DFT results

With rev-vdW-DF2, we obtain for the reaction Rh(C2H4)2(Cp)* → Rh(C2H4)2* + (Cp)* on Rh(111) precovered with 7.6 CO per nm² (surface cell area 1.57 nm²) (remark: DFT didn't follow the whole path) a Rh–C distance in the transition state, breaking bond of 2.26 angstrom, an absolute value of the transition-state imaginary frequency, frozen slab of 36 cm⁻¹, a q<sub>Bader</sub>(ads) at the TS of 0.57 e and a ΔZPE‡ (forward) of -0.03 eV.